Simulation summary

* C-type scandium sesquioxide, N_O, overall spin moment 1 μB when the defect charge is +4, 2 μB when it is +3, metastable arrangement when it is +4: DD-r2SCAN (remark: may be a broken-symmetry spin state; one charge is never the lowest (negative U); an unsure charge correction; such values missed their lab check) photoluminescence linewidth at 0 K for recombination of a conduction-band electron with the defect in charge state +4 0.67 eV
* reaction 3 Ni(iPr-amd)2(g) + AlCl3(g) + 3/2 H2(g) → Ni3Al(s) + 3 HiPr-amd(g) + 3 CH3CHCH2(g) + 3 CH3CCH(g) + 3 CH3CN(g) + 3 HCl(g) + 3 NH3(g), HiPr-amd: N,N'-diisopropylacetamidine, iPr-amd: N,N'-diisopropylacetamidinate: r2SCAN+rVV10//rev-vdW-DF2 (remark: this method missed its lab check, putting depositions too far uphill) reaction energy (electronic) 10.66 eV, ΔG at 200 °C with each gas at 1 bar -0.79 eV, ΔG at 300 °C with each gas at 1 bar -2.96 eV, ΔG at 400 °C with each gas at 1 bar -5.12 eV
* reaction Al(CH3CH(CH2)CH3)3* → Al(CH3CH(CH2)CH3)2* + CH3CH(CH2)CH3* on Al-terminated RuAl(100) precovered with 1.9 Me-amd per nm², 1.61 nm² cell, Me-amd: N,N'-dimethylacetamidinate: RPBE//rev-vdW-DF2 (remark: the barrier may be far too high, as the path may not begin at the reactant's lowest pose; the saddle has no imaginary mode on a rigid slab; the reactant is unbound in this method, so this means little) forward activation barrier from the adsorbed reactant 0.04 eV
* Na_1 on Pd(111): transition-state theory on RPBE with PBEsol's prefactor (remark: the same calculation in r2SCAN+rVV10 missed its lab check on barriers; the slab's magnetism may be an artefact; only a scale, as the barrier is under 3 kT) hop frequency per pathway in the easiest direction at 25 °C 6.2e+11 s⁻¹, hop frequency per pathway in the easiest direction at 100 °C 7.1e+11 s⁻¹, hop frequency per pathway in the easiest direction at 250 °C 8.5e+11 s⁻¹, hop frequency per pathway in the easiest direction at 400 °C 9.3e+11 s⁻¹
* aluminium nitride (AlN), B_N, q = +4, off-site relaxation to a geometry resembling B_i + neighboring vacancy: PBEsol (partly with r2SCAN force constants) + T-matrix (remark: not checked against measurements; the defect's scattering is probably a little low; a charged defect's resonance can depend on the cell's size) frequency of the lowest phonon-scattering resonance, sharp or broad, determined from scattering phase shifts 4.4 THz
* amorphous InGaZnO4 with a surface OH density of 6.9 nm⁻², band of the symmetric Si-O stretch of O bonded to Ga and Si (mixed with the Ga-O stretch of O bonded to Ga and Si; one mode per cell) at the reacting site after the step O-H* + O-SiH2(NHtBu)* → (O)2SiH2* + tBuNH2 (earlier: SiH2(NHtBu)2 binds at O-H and loses NHtBu as tBuNH2), 1.2 nm² supercell: PBEsol (remark: such values missed their lab check in r2SCAN+rVV10; one small patch, and a learned potential made the glass; the product may have lower forms) band position (harmonic approximation) 927 1/cm
* carborundum (SiC) (P6_3mc, no. 186), Cl substituting for C at the 30° C-core basal Shockley partial, 4H polytype, Burgers vector 1/3⟨1-100⟩, line along ⟨11-20⟩, glide plane (0001), core structure: glide set, with its core atoms paired along the line, one defect per 12.3 Å of line: HSE06 on r2SCAN geometries (remark: the same calculation in r2SCAN missed its lab check in Si) segregation energy from the bulk (charge state +3) to the dislocation core (charge state +1), Fermi level at mid-gap, sign chosen so that positive means attraction 3.54 eV, E_b to the dislocation (q = +2, E_b > 0 attractive) 3.21 eV, E_b to the dislocation (q = +1, E_b > 0 attractive) 4.48 eV
* chlorinated rutile TiO2(110), with 2.6 terminal Cl and 2.6 bridging Cl per nm², recoil ejection of Cl from the surface, PKA: outermost Cl with 1 Cl–Ti bond to the surface, direction: outward normal, cell: 1.15 nm², temperature: 0 K: PBEsol on r2SCAN geometries (remark: not checked against measurements) E_removal (neutral Cl to infinite separation, unrelaxed) 4.28 eV